## Y6InSe5 in C2/m
r²SCAN+rVV10 results
product of resistivity and electron mean free path along the least favourable axis: 22.3 ×10⁻¹⁶ Ω m²

## BaNd2Mo4O16 in C2/c
r2SCAN results
B0: 52 GPa

## ScZrCoIr in F-43m, No. 216
r2SCAN results
real part of the relative permittivity at 633 nm: 11
imaginary dielectric function ε2(633 nm): 17

## SrTl2 in P63/mmc, No. 194
r2SCAN results
heat of formation: -0.45 eV per atom

## Sc2Cr3Si4 in P41212, No. 92
r2SCAN results
heat of formation: -0.53 eV per atom

## HfZnGe in I4/mmm, No. 139
r2SCAN results
number of electrons in occupied 5d states per Hf atom: 3.4
band center ε_5d − EF of occupied Hf states: -3.03 eV
number of electrons in occupied 3d states per Zn atom: 9.9
band center ε_3d − EF of occupied Zn states: -8.25 eV
number of electrons in occupied 4s states per Ge atom: 1.4
band center ε_4s − EF of occupied Ge states: -9.77 eV

## C10H13Cl3S2Se in P-1, No. 2
r²SCAN+rVV10 shifted to the HSE06 gap results
RI at 589 nm (vibration direction 31° from b): 1.80
n (λ = 589 nm, E at 25° to c): 1.94
refractive index at 589 nm in a direction 41° from the a axis: 2.06

## Pd2MnSi in Cmcm
r2SCAN results
average interband dielectric loss factor ε″ over the 800–2500 nm band: 25

## C14H15BrO in P21, No. 4
r²SCAN+rVV10 results
heat of formation: -0.10 eV per atom

## CaInBr3 in Cmcm, No. 63
r²SCAN+rVV10 results
elastic constant C44: 7.6 GPa
elastic constant C55: 9.8 GPa
elastic constant C66: 16.2 GPa

## Ca2Pd3GeSi4 in P-4m2, No. 115
r2SCAN results
optical reflectivity R at 450 nm: 47 %
optical reflectivity R at 550 nm: 53 %
optical reflectivity R at 633 nm: 57 %
optical reflectivity R at 650 nm: 56 %

## Tl2PbNiO6 in C2, No. 5
r²SCAN+U results
magnetic moment: 0.00 Bohr magnetons per atom

## Ba6Au3F in Cmc21
r2SCAN results
DOS(EF): 0.95 per eV per atom

## NbVInC in P-3m1, No. 164
r2SCAN results
elastic constant C11: 289 GPa
elastic constant C12: 74.4 GPa
elastic constant C13: 105 GPa
elastic constant C33: 266 GPa
elastic constant C44: 107 GPa
elastic constant C14: -7.0 GPa

## Cs3NaAg2F9 in P-3m1, No. 164
r2SCAN results
mean net atomic charge of Cs from Bader analysis: 0.92 e
mean net atomic charge of Na from Bader analysis: 0.91 e
mean net atomic charge of Ag from Bader analysis: 1.39 e
mean net atomic charge of F from Bader analysis: -0.72 e

## Rh2IrInB in P4/mmm
r2SCAN results
calculated band gap with SOC: 0.00 eV